Simulation summary

We ran HSE06@PBE on gallium aluminum antimonide (GaAlSb2) [Cm] (uniaxial ε_[100] = +3.6%, ε⊥ = 0) and found that its calculated band gap is 0.97 eV.
We ran HSE06 on tin zirconium titanium oxide (Sn2ZrTiO6) [Pmm2] and found that its calculated band gap is 2.33 eV.